r2SCAN predicts that Mo diffusion along the Σ5 (210)[001] symmetric tilt grain boundary in fcc Ir (remark: this method missed its lab check) has an E_a along [001], with any defect formation energy included of 2.94 eV, an E_a along [1-20], with any defect formation energy included of 3.30 eV, an activation energy difference relative to bulk diffusion, along the easiest direction of -1.70 eV and an activation energy in the easiest direction minus the bulk value, plus the segregation energy of -1.79 eV.

r2SCAN predicts that silver diffusing through bulk rhodium (remark: this method missed its lab check) has an activation energy for diffusion (including any defect formation energy) of 3.45 eV.